DFT results

| Compound | Symmetry | System | Method | Remark | Zero phonon line (hole capture at charge +2) [eV] | Relaxation energy (hole capture at charge +2) [eV] |
|---|---|---|---|---|---|---|
| WO3 | P21/c, no. 14 | Cu in an interstitial position | r2SCAN with HSE06 band edges | a lower state may be missing | 1.64 | 1.23 |